Simulation summary

[B3LYP-D4/C-PCM with 12 explicit outer waters] aqueous-phase [Si(C₂H₄NO₂)(OH)₄]−, trigonal bipyramidal, singlet, ligand bound by 1 amine N; ligand, in any protonation state: glycinate: mean bond length from Si to the ligand's amine N = 2.045 Å, mean bond length from Si to hydroxide = 1.690 Å, number of hydrogen bonds donated to the outer waters = 3, number of hydrogen bonds accepted from the outer waters = 7